We ran r²SCAN on H interstitial near the amorphous ZrO2/amorphous SiO2 interface (amorphous SiO2 layer, 1.3 Å away from interface 1, bonded to 1 oxygen when the charge is +1 and to 1 silicon when it is -1, Fermi level at the top of the valence band of amorphous ZrO2, with respect to H2 molecules) (remark: one site in one model; not checked against measurements) and found that its formation energy (q = +1) is -2.53 eV. When the gas-phase reaction SiHBr3 → SiHBr2 + Br is calculated with r²SCAN-D4//PBE0-D3(BJ), the reaction enthalpy for bond cleavage at 298 K is 365.9 kJ mol⁻¹. When Cr at an interstitial site in hexagonal molybdenum disilicide is calculated with r²SCAN with HSE06 band edges (remark: an unsure finite-size correction; a lower state may be missing; less sure for a partly filled d or f shell; a charge may not be stable; this method missed its lab check), the (+/2+) defect level above the top of the valence band is 0.07 eV, the (+/2+) defect level below the bottom of the conduction band is 0.46 eV, the (0/+) defect level above the top of the valence band is 0.19 eV, the (0/+) defect level below the bottom of the conduction band is 0.35 eV, the (-/0) defect level above the top of the valence band is 0.29 eV and the (-/0) defect level below the bottom of the conduction band is 0.24 eV. When the F_Ta defect 0.8 Å beneath the Si-terminated (10-12) surface of TaSi2 (fluorine relaxes away from the ideal site) is calculated with r²SCAN+rVV10 on rescaled rev-vdW-DF2 geometries (remark: the same calculation in rev-vdW-DF2 missed its lab check on pure metals; metastable, as the impurity lies lower away from the site), the incorporation energy of F in place of Ta (F supplied by gaseous HF minus ½ H2, displaced atom going to crystalline Ta) is 1.58 eV and the segregation energy relative to the equivalent site 4.2 Å below the surface (negative if this site is favored) is -2.95 eV. When a freestanding AlN thin film with (0001) orientation and 4 cation layers derived from the wurtzite structure (P63mc) (bare, faces named by its polarization as cut) is calculated with HSE06 on r²SCAN+rVV10 geometries (remark: not checked against measurements; the film left that phase as it relaxed, and what it became depends on the search), the surface excess energy per unit area relative to the parent crystal, averaged over both sides is 2.195 J m⁻², the E − E_bulk(wurtzite, P63mc) is 570.7 meV per cation and the vacuum level (VL) offset of the +P face with respect to the −P face is -0.02 eV. We ran r²SCAN+rVV10 on dried amorphous SiO2 with strained, exposed Si sites, 1.4 free OH/nm² and adsorbed H2 (associative (non-dissociative) adsorption at 0.69 nm⁻²) (remark: this method missed its lab check; one small patch, and a learned potential made the glass; the surface is metastable, as it has a lower form) and found that its adsorption energy (negative if bound) is -0.10 eV. We ran B3LYP-D4/C-PCM on the second transition state in the aqueous cleavage of the Si-N bond of Si(NHSiH3)2(NH2)-NH2 (a cluster model of silicon nitride) by HF with H3O⁺ (3 further explicit waters, etchant at 1 mol/L, its parts already together, associative path; at this point: 2 H transfers) and found that its r(Si–N_leaving) is 1.994 Å and its absolute value of the imaginary frequency is 632 cm⁻¹. We ran r²SCAN+rVV10 on an MFM capacitor at 0 V (ferroelectric: Pca21 Hf0.5Zr0.5O2 (111), both electrodes: Cr (111)) (6 cation planes thick, ordered alloy, bcc Cr strained to fit the film, abrupt single-domain model, polarization counted from cubic fluorite, at the interface that the polarization points toward) (remark: not checked against measurements; the electrode is strained by up to 6.0%) and found that its Zr(film)–Cr(electrode) contacts per unit interface area is 13.3 per nm², its d_min(Zr_film–Cr_electrode) is 3.00 Å and its average Zr(film)–Cr(electrode) bond length is 3.22 Å.